Simulation summary

MgB2HfO6 in R-3 was studied in PBE (remark: doubtful), where its electron effective mass equals 2.13 m_e.

Ti2Si3C5 in R3m (uniaxially strained by +0.8% along [1-100]) was studied in PBEsol (remark: doubtful), where its electron effective mass equals 0.70 m_e.

Within r2SCAN, t-zirconium oxide ([001], [100] shear strain component = +4.5%) is found to have an electron effective mass of 0.86 m_e.

Within GLLB-SC, CaCdSbI in Pmm2 (at 1 GPa) is found to have an electron effective mass of 0.25 m_e.

InGa3Se3S in P3m1 ((0001) in-plane biaxial strain of +2%, no out-of-plane cell relaxation) was studied in vdW-DF-cx (remark: doubtful: the gap is so narrow that the bands may be inverted), where its electron effective mass equals 0.09 m_e.

Within SCAN, lanthanum orthoniobate in I4_1/a ([110], [001] shear strain component = +4.5%) (remark: doubtful) is found to have an electron effective mass of 2.78 m_e.

Ga2AlN3 in Cm ((100) in-plane biaxial strain of +1.5%) was studied in PBEsol, where its electron effective mass equals 0.21 m_e.

Within PBEsol, Sr2HfSnO6 in Fm-3m (on the lattice of Sr2HfGeO6) is found to have an electron effective mass of 0.36 m_e.